crystal & space group & system & method & remark & result \\
\hline
palladium silicide Pd$_{3}$Si & P4$_{2}$/n & - & r²SCAN & - & calculated VBM–CBM gap 0.00 eV \\
Ba$_{3}$V$_{4}$Ag$_{3}$ intermetallic & Pmma & - & r²SCAN & - & D$_{calc}$ 5.81 g/cm3; E$_{hull}$ (compound itself excluded from the hull) 95 meV per atom; E$_{coh}$ per atom 3.41 eV atom⁻¹; DOS at the Fermi level 0.98 per eV per atom \\
silver titanium tin oxide Ag$_{2}$TiSnO$_{6}$ & Pmmn & - & r2SCAN+rVV10 & - & max. atomic moment 0.45 μ_B; saturation magnetization 0.00 T; energy by which FM order is favored over the best competing order -12 meV per magnetic atom \\
MoGeSiP$_{6}$ & P1 & - & HSE & - & calculated VBM–CBM gap 0.68 eV \\
barium nickel arsenide Ba$_{2}$NiAs$_{2}$ & Ccce & - & r²SCAN & - & heat of formation -1.00 eV atom⁻¹ \\
cobalt aluminum silicide Co$_{5}$AlSi$_{2}$ & R$\bar{3}$m & (01$\bar{1}$8) surface & r²SCAN & - & surface energy 2.00 J m⁻² \\
titanium molybdenum boride TiMo$_{3}$B$_{8}$ & Pm & - & r²SCAN & - & bulk modulus 300 GPa \\
bismuth cobalt oxide BiCo$_{2}$O$_{6}$ & P$\bar{3}$1m & double counting: following, bands: pbesol, kelvin: 600 & PBEsol+DMFT at 600 K, paramagnetic & - & band gap of the paramagnetic state from DMFT 0.0 eV; DMFT quasiparticle mass enhancement m*/m$_{b}$ 1.69; linear specific-heat coefficient γ (DMFT, per f.u.) 47.5 mJ/(mol K²); largest long-lived local moment of the paramagnet along a single axis from dynamical mean-field theory 0.49 μ_B; maximum root-mean-square z component of the instantaneous local moment in DMFT 1.46 μ_B \\
strontium lanthanum tantalum oxide Sr$_{2}$LaTaO$_{6}$ & P2$_{1}$ & - & r²SCAN & - & modulus of rigidity 56 GPa; Young's modulus of elasticity 146 GPa \\
phosphorus trifluoride & P6$_{3}$ & - & HSE & - & calculated VBM–CBM gap 6.87 eV \\
zinc cobalt molybdenum oxide Zn$_{11}$CoMo$_{12}$O$_{48}$ & C2 & - & r2SCAN+U & the magnetic order is undecided & max. atomic moment 2.50 μ_B; saturation magnetization 0.01 T; energy by which FM order is favored over the best competing order 0.0 meV per magnetic atom \\
rhodium gold carbide Rh$_{5}$AuC$_{4}$ & P3 & - & r²SCAN & - & volume 12.7 Å3/atom \\
CuMn3F8 & P1 & - & r2SCAN+U & - & modulus of rigidity 36 GPa; Young's modulus of elasticity 97 GPa \\
Cu5O4 & Pmmm & - & r2SCAN+U & - & D$_{calc}$ 6.29 g/cm3; E$_{hull}$ (compound itself excluded from the hull) 49 meV per atom \\
dhcp iron monohydride & P6$_{3}$/mmc & (20$\bar{2}$3) surface & r²SCAN & - & surface energy 1.35 J m⁻² \\
Cu$_{3}$SiTe & P1 & - & r2SCAN+rVV10 & - & D$_{calc}$ 6.34 g/cm3; E$_{hull}$ (compound itself excluded from the hull) 88 meV per atom; E$_{coh}$ per atom 3.95 eV atom⁻¹; DOS at the Fermi level 0.22 per eV per atom \\